Calculated properties

Compound, Space group, Case, Theory, Remark, "κL (⊥ c, 300 K) [W/m·K]", c-axis lattice thermal conductivity κL at 300 K [W/m·K]
4H-SiC, "P63mc, #186", "B interstitial (B_i), 4H, q = +1, without phonon-carrier scattering, n_def = 1×10²⁰ cm⁻³", HSE06 (partly with r2SCAN force constants) + T-matrix and Boltzmann transport, "the same calculation in r2SCAN missed its lab check on dopants that give free carriers; the defect's scattering is probably a little low; from a small supercell, whose images affect the defect strongly", 297, 261